First-principles data

| formula | symmetry | case | functional | result |
|---|---|---|---|---|
| Al2PAs | R3m | +2% biaxial strain in the (0001) plane, other dimensions held | GW (G0W0 from PBE) | calculated direct band gap 2.769 eV |
| Sr4Fe6MoO16 | Fmm2 | - | r2SCAN meta-GGA | magnetization M 0.00 μ_B/atom |
| GaAlAsSb | R3m | - | PET-OMat-S (machine-learned potential) | second-order elastic constant C44 28.66 GPa; VRH Poisson's ratio 0.252; empirical-model Hv 4.673 GPa; longitudinal sound speed in the polycrystalline material 4.552 km s⁻¹; isotropic aggregate V_S 2.622 km s⁻¹; Debye temperature from elastic constants 288.7 K |
| MgS | P6_3mc | - | HSE06 hybrid DFT | calculated direct band gap 4.570 eV |